Computed values

Within MS2, AlNbO4 (P-4m2) (remark: doubtful) is found to have an effective mass of electrons of 0.75 m₀.